Calculated properties

Formula, Symmetry, System, Theory, Magnetic moment per atom [μ_B/atom]
orthorhombic CuBaF₄, Cmc2₁, "+3% (001) biaxial strain, out-of-plane dimension fixed", PBE, 0.17